{"formula": "a-SiO2 surface with an areal OH density of 4.1 × 10¹⁴ cm⁻²", "case": "reaction O-H* + SiMe2Cl2 → O-SiMe2Cl* + HCl (first ligand exchange), calculated in a cell of 1.45 square nanometers", "xc": "r2SCAN+rVV10", "remark": "one patch of a glass that a learned potential made; so low a frequency is only rough", "lower bound on the transition state's imaginary frequency [cm-1]": 98}